DFT results

DFT-PBEsol gives the band of the antisymmetric C-H stretch of CH3 bonded to C (2 modes per cell) at the reacting site after the step O-SiMe3* + ZnEt2 → O-ZnEt* + SiMe3Et (earlier: SiMe3(NMe2) binds at O-H and loses NMe2 as HNMe2) on α-cristobalite SiO2(101) surface with 4.9 single silanol groups per nm² (1.6 nm² cell) (remark: the product may have lower forms) a mean length of the stretching bonds of 1.104 Å. PBEsol on r2SCAN+rVV10 geometries gives a vacuum-separated Hf0.5Zr0.5O2 (100) slab containing 8 cation planes and constructed from the tetragonal structure (space group P42/nmc) (indexed on a 3.6 × 3.6 × 5.2 Å cell, Hf and Zr in alternate planes, 1×2 cell, bare) (remark: not checked against measurements; it may have no barrier to the lower form; only metastable) a surface energy (mean of both faces) of 1.5 J/m2, an energy relative to the bulk monoclinic (P21/c) phase of 540.4 meV per cation and a magnitude of the difference between its faces' vacuum levels of 0.35 eV. DFT-PBEsol gives the band of the torsion of OH bonded to Hf (mixed with the motion of the slab's own bonds; one mode per cell) at the reacting site before the step O-H* + RuCp2 → O-Ru(C5H5)* + CpH on hydroxylated (-111)-oriented monoclinic HfO2 surface with 2.3 × 10¹⁴ terminal and 2.3 × 10¹⁴ bridging OH per cm² (1.3 nm² cell) (remark: not checked against measurements; less sure, as it couples to atoms that were held; rough, from few k-points) an infrared intensity (per cell, summed over both in-plane directions) of 88 km/mol. DFT (LDA) predicts that Nd-substituted Pbca HfO2 (antipolar orthorhombic), Nd/(all cations) = 6.25%, compensating O vacancy site fraction = 1.56% (clamped to the polar phase's (111) plane at 0% biaxial strain, in its own lowest orientation, one quasi-random Hf30Nd2O63 cell) (remark: not checked against measurements) has a shortest edge of the pseudocubic cell of 4.978 Å, a middle edge of the pseudocubic cell of 5.035 Å and a longest edge of the pseudocubic cell of 5.200 Å. DFT-HSE06 predicts that a pair made of substitutional Bi and substitutional C in Si (in its lowest form at each charge) has a relaxation volume (charge 0) of -6.6 Å³, a slope of the formation energy with tensile biaxial strain in the (001) plane (charge 0) of 51 meV/%, a slope of the formation energy with tensile strain under uniaxial stress along [110] (charge 0, minimum over orientations) of -18 meV/% and a slope of the formation energy with tensile strain under uniaxial stress along [110] (charge 0, maximum over orientations) of 65 meV/%. RPBE//r2SCAN+rVV10 gives the reaction O-H* + SiH2(NEt2)2 → O-SiH2(NEt2)* + HNEt2 (first ligand exchange) on monoclinic ZrO2(-111), hydroxylated with 2.3 nm⁻² terminal OH, 2.3 nm⁻² bridging OH and 2.3 nm⁻² H2O (1.33 nm² cell) (remark: not checked against measurements) an adsorption energy before reaction (negative if bound) of 0.53 eV, a reaction energy (from the separated reactants to the separated products) of -0.30 eV, a reaction energy (from the separated reactants to the separated products, at the best site found) of 0.03 eV, a reaction energy (from the separated reactants to the adsorbed products, before desorption) of 0.10 eV and a desorption energy of the gaseous product of -0.40 eV. DFT-r2SCAN predicts that an O atom (bonded to 1 In, 1 Ga and 1 Zn; 3.62 Å from the defect) at two interstitial H from a split H2 (charge 0; as one H on metal and a hydroxyl; the metals nearest to either H are Zn at 1.6 Å, Zn at 2.5 Å, In at 2.6 Å, In at 2.6 Å and In at 2.8 Å) in amorphous In-Ga-Zn oxide (In:Ga:Zn = 1:1:2) (remark: such values missed their lab check; a learned potential made the glass) has a quadrupole coupling C_Q of ¹⁷O of 5.65 MHz and a field-gradient asymmetry η of 0.42. r2SCAN+rVV10 predicts that Co_5/RuAl(110) (clean surface) (unreacted with the surface) (remark: this method missed its lab check; the program warned about an electronic state; the slab's magnetism may be an artefact) has an energy of the heaped or upright form less the flat-lying form of 1.03 eV. DFT-r2SCAN gives an O atom (neighbours In at 2.10 Å (which has 6 O), In at 2.11 Å (6 O), Zn at 2.14 Å (5 O), In at 2.18 Å (4 O); 2.85 Å from the defect) at an O vacancy holding one H (charge 0; as H on metal; the missing O was bonded to 2 In and 1 Zn; nearest metals In at 2.1 Å, In at 2.2 Å, Zn at 2.8 Å, In at 3.5 Å and Zn at 3.7 Å) in a-In-Zn-O (cation ratio In:Zn = 2:1) (remark: a learned potential made the glass; it may ionize in a larger cell; this form is never the stable one in HSE06) a net s spin on the atom (in its PAW sphere) of 0.008 electrons and a net p spin on the atom (in its PAW sphere) of 0.058 electrons. DFT-r2SCAN gives wurtzite ZnO with Co on 8.33% of the cation sites (stress-free, one quasi-random Zn44Co4O48 cell, lowest unconstrained path found for polarization reversal in 48 formula units) (remark: not checked against measurements; a structure has almost no gap, so the k-mesh may be too coarse) a switching barrier of 61.2 meV per formula unit. DFT-PBEsol gives Mg segregant at the N-terminated Ir(111)/TiN(111) coincidence interface (one solute atom per 1.02 nm², matched at 16:13 surface cells, rotated by 13.9°, TiN strained by 0.8% and 0.8%) (remark: not checked against measurements; an idealized interface, with no sites tried inside the TiN) a segregation energy from a substitutional site in bulk Ir (negative if bound) (most stable site) of -1.83 eV. r2SCAN+rVV10 gives the band of the C-H stretch of CH3 bonded to N (the lower in wavenumber of 2 such; 2 modes per cell) at the reacting site before the step NMe2* → NMe* + CH3* (earlier: NMe2 is adsorbed alone) on bare Mo(110) (1.1 nm² cell) (remark: not checked against measurements) an infrared intensity (per cell, field normal to the surface) of 13 km/mol. DFT-r2SCAN gives the (10-10) surface plane of Ti2AlC [#194] (MAX-phase structure, 15.9 Å slab, relaxed in the 1×1 cell, a corrugated cut whose sides interlock by 0.88 Å, with Al outermost on both sides, for the C atom 1.28 Å below the outermost atom) (remark: r2SCAN probably overstates the clean faces' magnetism) an outward displacement from the bulk site of 0.07 Å, a lateral displacement from the bulk site of 0.06 Å, a Bader charge of -1.93 e and a shortest C-Ti distance of 2.063 Å. rev-vdW-DF2 gives S_Te point defect in suspended monolayer 2H-WTe2 (remark: not checked against measurements) a formation energy when neutral (from α-S and solid Te) of -1.15 eV. DD-r2SCAN + one-dimensional multiphonon theory with HSE06 coupling gives Y-site Ti in cubic Y2O3 (on the Y site with 6 O neighbours at a mean 2.28 Å, net spin 1 μB at charge 0 and 2 μB at charge -1) (remark: other routes probably dominate; such values missed their lab check badly, and real capture can be far faster) a direct multiphonon capture cross-section at 300 K (electron capture at charge 0) of 5.5e-18 cm². DD-PBE0 on HSE06 geometries predicts that Sn-site Cr in cassiterite (SnO2) (charge +1, spin 1/2, about D2h symmetry, nucleus: Cr with 6 O at 1.89 to 1.90 Å, part of the defect and with the most spin) (remark: transition-metal guests' couplings missed their lab check; the ground state is unsure; the orbital term is left out, and may be large) has an isotropic ⁵³Cr hyperfine coupling a of 30.9 MHz and an axial ⁵³Cr hyperfine coupling b (A∥ = a + 2b) of 25.0 MHz. DFT-r2SCAN predicts that the Re interstitial in WSi2 [#139] (remark: not checked against measurements; may not be converged with the cell's size) has a solution energy (against bulk Re) of 8.34 eV. DFT-HSE06 gives O_i near the a-HfO2/a-In2O3 interface (1.4 Å into the amorphous In2O3 from interface 1, bonded to 2 In + 1 O at charge +2, bonded to 4 In at charge -2) (remark: one site in one model; shallow levels aren't counted; includes a wider rearrangement of the stack; the defect moves or rebonds away from this site; its depth differs with its charge) a stable charge with the Fermi level at the VBM of amorphous In2O3 of 2 e and a stable charge with the Fermi level at the CBM of amorphous In2O3 of -2 e. optB88-vdW//rev-vdW-DF2 gives CCHCC(O)CH2CH2CC* → CH2C(O)CCHC* + CH2CC* on Ir(100) (remark: not checked against measurements) a reaction energy (each species adsorbed separately) of -0.17 eV. PBEsol ΔSCF on r2SCAN+rVV10 geometries gives a surface O atom (bonded to H and 2 Mg, and to Mo of the adsorbate; donating 2 H bonds to O; 0.5 Å above the adsorbate-free surface's top heavy atom) beside intact adsorbed MoO2Cl2 on hydroxyl-terminated MgO(111) with 13.1 bridging OH groups per square nanometer (coverage 1.09 per nm²) (remark: its lab check passed, but had no case like this; a bond of the surface opens) a core-level O 1s binding energy (from the vacuum level of the adsorbate-free surface, calibrated to one measured line) of 534.60 eV and a core-level O 1s binding-energy shift (relative to the substrate's own line) of 2.24 eV. HSE06 on r2SCAN geometries gives a Ga atom (bonded to 5 O; 3.12 Å from the defect) at an O vacancy (charge 0; the missing O was bonded to 3 Ga; nearest metals Ga at 1.6 Å, Ga at 1.6 Å, Ga at 2.7 Å, Ga at 3.1 Å and Ga at 3.6 Å) in amorphous Ga2O3 (remark: such values missed their lab check; a learned potential made the glass; the sign means little, as η is near 1) a quadrupole coupling C_Q of ⁷¹Ga of 11.5 MHz. DD-PBE0 on HSE06 geometries gives Os on Ti's site in tetragonal SrTiO3 [I4/mcm] (charge -1, spin 1/2, about C4h symmetry, nucleus: Os with 6 O at 1.99 to 2.02 Å, part of the defect and with the most spin) (remark: transition-metal guests' couplings missed their lab check; much of the isotropic part may be the PAW potential's error; the PAW potential made test molecules' isotropic parts too large; some of the distortion may be the host's own; the orbital term is left out, and may be large; the isotropic part lacks core polarization) an isotropic ¹⁸⁹Os hyperfine coupling a of -363 MHz. DFT-r2SCAN predicts that an O atom (bonded to 1 In and 3 Zn; 3.46 Å from the defect) at an O vacancy holding two H (charge 0; as two H on metals; the missing O was bonded to 1 Ga and 3 Zn; nearest metals Zn at 1.9 Å, Zn at 2.0 Å, Zn at 2.5 Å, Ga at 3.2 Å and Zn at 3.3 Å) in amorphous indium gallium zinc oxide with an atomic ratio of In:Ga:Zn = 2:1:3 (remark: such values missed their lab check; a learned potential made the glass) has a quadrupole coupling C_Q of ¹⁷O of 1.29 MHz and a field-gradient asymmetry η of 0.71. RPBE on rescaled r2SCAN geometries gives Al2Sc [#227] (remark: not checked against measurements) a bulk ballistic conductance per area at 300 K (along [011]) of 0.533 ×10¹⁵ S/m². r2SCAN molecular dynamics predicts that the recoil ejection of ZnF from the surface of bare a-InGaZnO4 modified by 2:1 F-for-O replacement (7.7/nm²) (kick along the outward normal to the group ZnF as a whole with ligands that it shared with its neighbours, which has 1 Zn-O, 3 Zn-F and 1 F-Ga bonds to the surface and whose Zn lies 1.01 Å below the highest atom, 1.16 nm² cell at 0 K, one trajectory after a recoil of 7.113 eV, the departing fragment being the kicked atoms with any ligands that hung on them, less any that have broken away) (remark: may be off, as the trajectory didn't conserve energy well; a learned potential made the glass) has a magnetic moment within the departing fragment's atomic spheres (at 14.32 fs) of 0.00 μB, a magnetic moment within the departing fragment's atomic spheres (at 28.79 fs) of 0.00 μB, a magnetic moment within the departing fragment's atomic spheres (at 44.3 fs) of 0.00 μB, a magnetic moment within the departing fragment's atomic spheres (at 61.71 fs) of 0.00 μB, a magnetic moment within the departing fragment's atomic spheres (at 85.71 fs) of 0.00 μB and a magnetic moment within the departing fragment's atomic spheres (at 112.61 fs) of 0.00 μB. HSE06-D3(BJ)//r2SCAN+rVV10 gives the reaction Si2H6(g) → SiH3* + SiH3* (dissociative adsorption; SiH3 goes to the Ga atom and SiH3 to the P atom) at the two atoms of one dimer (bare Ga and bare P) on GaP(001)-2×4 mixed-dimer surface, clean (2.36 nm² cell) (remark: its k-points omit Γ, so the gap may be too wide; the path's product lies well above the lowest) a calculated gap of the thin slab with its surface states (with the products adsorbed) of 1.91 eV. r2SCAN+rVV10 gives the removal of one surface atom as TiBr(g) on TiSi2(C54)(001), rearranged from the bare surface, at 5.1 adsorbed Br per nm² (1.57 nm² cell) (remark: not checked against measurements; a rebuilt layer, which a real surface needn't reach; an upper bound) a removal energy (at the easiest site found, with any ligands taken from the surface) of 5.98 eV. r2SCAN with HSE06 band edges gives Si-site Re in ZrSiO4 [#141] (with the pure elements as reservoirs) (remark: not checked against measurements) a formation energy with Fermi level in mid gap of 7.20 eV and a most stable charge with Fermi level in mid gap of 1 e. ωB97X-D3(BJ) predicts that the product complex (PC) for the ligand exchange GaHF2(g) + BH3(g) → GaH2F(g) + BH2F(g) (singlet) has an entropy at 298 K and 1 bar relative to the separated reactants of -155.5 J/(mol K), a F-B distance (additional bond between the two reactants) of 1.53 Å, a F-B Mayer bond order (additional bond between the two reactants) of 0.65 and a total Hirshfeld charge on the first reactant's atoms of 0.15 e. rev-vdW-DF2 gives the sublimation Al2(CH2SiMe3)4(dmae)2(s) → Al2(CH2SiMe3)4(dmae)2(g) (CH2SiMe3 has SMILES C[Si](C)(C)[CH2-]) (molecular crystal, space group C2/c, 2 formula units per primitive cell, hypothetical packing copied from the In analogue) (remark: this method missed its lab check on differences between like compounds; this functional's sublimation energies depend on the pseudopotentials) a static sublimation energy (no vibrations) of 180.3 kJ/mol, a sublimation enthalpy at 298 K (estimated as the static energy minus 2RT) of 175.3 kJ/mol, an energy to separate the crystal into unrelaxed molecules of 188.0 kJ/mol and an energy change of a free molecule on relaxing from its shape in the crystal of -7.7 kJ/mol. LAK ΔSCF on r2SCAN geometries predicts that an O atom (neighbours Ga at 1.97 Å (which has 5 O), In at 2.15 Å (6 O), Zn at 2.16 Å (4 O), Ga at 2.27 Å (5 O); 2.45 Å from the defect) at an O vacancy with one H 3.5 Å away (charge -1; as H on metal; the missing O was bonded to 1 Ga and 3 Zn; the metals nearest to the vacant site are Zn at 1.5 Å, Ga at 1.7 Å, Zn at 2.0 Å, In at 3.3 Å and Ga at 3.5 Å) in amorphous In-Ga-Zn oxide (In:Ga:Zn = 3:2:1) (remark: not checked against measurements; a learned potential made the glass; metals trap two of the electrons, and in HSE06 such forms are almost never as stable as charge +1; without the cell's charged background, about 0.2 eV higher per unit of positive charge) has a core-level O 1s binding-energy shift (relative to its element's mean in the defect-free film) of -0.01 eV. r2SCAN+rVV10 predicts that the reaction OH* + MeSO3H → O3SMe* + H2O (surface group's replacement) on OH-terminated anatase TiO2(001) with 4.7 terminal OH groups per nm² (1.28 nm² cell) (remark: not checked against measurements) has an adsorption energy before reaction (negative if bound) of -1.03 eV, a reaction energy (from the separated reactants to the separated products) of -0.54 eV, a reaction energy (from the separated reactants to the adsorbed products, before desorption) of -1.36 eV and a desorption energy of the gaseous product of 0.82 eV.